DFT results

* MoAlSi [P4/nmm, #129]: r2SCAN volume 14.3 Å³ per atom
* BiAuTe [P3m1, #156]: r²SCAN+D4 volume 26.9 Å³ per atom
* KBaCuO3 [Imm2, #44]: PBE volume 16.9 Å³ per atom
* Hg4NbCl6 [P-31m, #162]: r²SCAN+rVV10 volume 24.8 Å³ per atom